Cl_O-Ta_Zr in monoclinic ZrO2 (charge -1, spin 1/2, on the O site with 3 Zr at a mean 2.09 Å, about C1 symmetry, nucleus: O with 2 Zr at 2.06 to 2.13 Å and 1 Ta at 2.09 Å, 2.09 Å from the atom with the most spin) was studied in DD-PBE0 on HSE06 geometries (remark: this charge is never the stable one; the sign means little, as η is near 1), where its quadrupole coupling eQVzz/h of ¹⁷O equals -1.55 MHz. Within r2SCAN on HSE06 geometries, N_O-Si_Hf in hafnium oxide HfO2 in Pca21, orthorhombic (charge 0, spin 1/2, on the O site with 3 Hf at a mean 2.10 Å, about C1 symmetry, nucleus: O with 1 Si at 1.97 Å and 3 Hf at 2.14 to 2.30 Å, 2.64 Å from the atom with the most spin) (remark: this charge is never the stable one; the electron may be partly the host's own) is found to have a quadrupole coupling eQVzz/h of ¹⁷O of -1.81 MHz and a net spin on the atom (in its Voronoi cell) of 0.025 electrons.